Computed values

harmonic transition-state theory on RPBE//rev-vdW-DF2 gives the CHCHO* fragmentation step giving HCO* + CH* on an Ir(100) slab a log10 of the forward rate constant in s⁻¹ (200 °C) of 4.3, a log10 of the forward rate constant in s⁻¹ (300 °C) of 5.9, a log10 of the forward rate constant in s⁻¹ (400 °C) of 7.0 and a log10 of the backward rate constant in s⁻¹ (300 °C, per site at unit coverages) of -0.1.
harmonic transition-state theory on rev-vdW-DF2 predicts that CH3CH2CCHCHCHCH(a) → CH3CH2CCHCCHCH(a) + H(a) on CoSi2(110)-Co/Si (remark: this method missed its lab check on barriers) has a log10 of the forward rate constant in s⁻¹ (200 °C) of 9.8, a log10 of the forward rate constant in s⁻¹ (300 °C) of 10.5, a log10 of the forward rate constant in s⁻¹ (400 °C) of 11.0 and a log10 of the backward rate constant in s⁻¹ (300 °C, per site at unit coverages) of 2.8.
harmonic transition-state theory on RPBE//rev-vdW-DF2 predicts that the reaction Si2Cl6* → 2 SiCl3* on Si-terminated tetragonal MoSi2(112) precovered with 4.8 I per nm² (1.24 nm² cell) (remark: the barrier may be too high, as the path starts above the reactants' lowest state; the surface itself rearranges; the layer rearranges into a higher form than its reference, and a lower one may exist; may be too fast, as any rise to the separated fragments isn't counted; the reactant is unbound in this method, so this means little) has a log10 of the forward rate constant in s⁻¹ (200 °C) of -44.4, a log10 of the forward rate constant in s⁻¹ (300 °C) of -34.6 and a log10 of the forward rate constant in s⁻¹ (400 °C) of -27.7.
harmonic transition-state theory on rev-vdW-DF2 predicts that the reaction SiCl3* → SiCl2* + Cl* on Si-terminated HfSi(210) (axes b < c < a) (remark: this method missed its lab check on barriers) has a log10 of the forward rate constant in s⁻¹ (200 °C) of 12.0, a log10 of the forward rate constant in s⁻¹ (300 °C) of 12.1, a log10 of the forward rate constant in s⁻¹ (400 °C) of 12.2 and a log10 of the backward rate constant in s⁻¹ (300 °C, per site at unit coverages) of 8.6.
harmonic transition-state theory on optB88-vdW//rev-vdW-DF2 predicts that the reaction CHNH2* → CNH2* + H* on Pt(111) (remark: the same calculation in rev-vdW-DF2 missed its lab check on barriers) has a log10 of the forward rate constant in s⁻¹ (200 °C) of 7.5, a log10 of the forward rate constant in s⁻¹ (300 °C) of 8.7, a log10 of the forward rate constant in s⁻¹ (400 °C) of 9.6 and a log10 of the backward rate constant in s⁻¹ (300 °C, per site at unit coverages) of 2.6.
harmonic transition-state theory on rev-vdW-DF2 gives the step in which adsorbed cyclo[C(CH3)(SiI3)CHCHCHCH] gives up I to the Si-terminated ZrSi2(021) surface (axes c < a < b), leaving cyclo[C(CH3)(SiI2)CHCHCHCH]* (remark: this method missed its lab check on barriers) a log10 of the forward rate constant in s⁻¹ (200 °C) of 10.9, a log10 of the forward rate constant in s⁻¹ (300 °C) of 11.2, a log10 of the forward rate constant in s⁻¹ (400 °C) of 11.4, a log10 of the backward rate constant in s⁻¹ (300 °C, per site at unit coverages) of -2.1 and a log10 of the reaction probability per collision from the gas (300 °C) of 0.0.
harmonic transition-state theory on optB88-vdW//rev-vdW-DF2 predicts that CH3CH(CH3)OH* → CH3CH(CH3)O* + H* on Mo(110) precovered with 3.6 PF3/nm² (slab cell with a surface area of 1.12 nm²) (remark: the same calculation in rev-vdW-DF2 missed its lab check on clean surfaces' barriers; may be too fast, as any rise to the separated fragments isn't counted) has a log10 of the forward rate constant in s⁻¹ (200 °C) of 9.3, a log10 of the forward rate constant in s⁻¹ (300 °C) of 9.9 and a log10 of the forward rate constant in s⁻¹ (400 °C) of 10.4.
harmonic transition-state theory on r2SCAN+rVV10//rev-vdW-DF2 gives the surface reaction Si3H8* → SiH3SiHSiH3* + H* on silicon-terminated NiSi2(111) precovered with 7.8 CO/nm² (slab cell with a surface area of 1.15 nm²) (remark: the same calculation in rev-vdW-DF2 missed its lab check on clean surfaces' barriers; the surface itself rearranges; the layer rearranges into a lower form than its reference; an adsorbed state may be short-lived; the layer has a lower arrangement that the search missed; counts from the reactant's rearranged layer; the top may be too high, as its layer is in a higher form than the reactant's; the layer is metastable) a log10 of the forward rate constant in s⁻¹ (200 °C) of 3.0, a log10 of the forward rate constant in s⁻¹ (300 °C) of 4.5 and a log10 of the forward rate constant in s⁻¹ (400 °C) of 5.6.